Simulation summary

Crystal  Space group  Theory  Energy of formation [eV/atom]  experiment
AuCl3  P21/c, No. 14  r²SCAN  -0.41  formation enthalpy = -118.4 kJ/mol (298 K)